Calculated properties

| Compound | Method | Remark | 0 K thermochemical threshold energy [eV] |
|---|---|---|---|
| the gas-phase dissociative electron attachment e⁻ + SnF4(SMe2) → SnF4⁻ + Me2S | r2SCAN-D4//ωB97X-D3(BJ) | not checked against measurements | -1.45 |
| O atom elimination from SiF₃O upon gas-phase electron capture to leave the SiF₃⁻ anion | ωB97M-V//ωB97X-D3(BJ) | not checked against measurements | 2.47 |